Calculated properties

Within DFT-r2SCAN, a complex of Te incorporated on the P sublattice and N incorporated on the P sublattice in zinc-blende GaP (#216) (charge +1, atom: Te with 4 Ga at 2.63 to 2.67 Å, part of the defect) is found to have a net Bader charge on Te in the ground state of -0.49 e.
Antisite Cd on the Te sublattice in sphalerite-type CdTe (charge +2, atom: Te with 4 Cd at 2.77 to 2.88 Å, 4.7 Å from the defect) was studied in DFT-r2SCAN, where its net Bader charge on Te in the ground state equals -0.58 e and its Δq$_{Bader}$(Te) relative to the pristine bulk equals 0.02 e.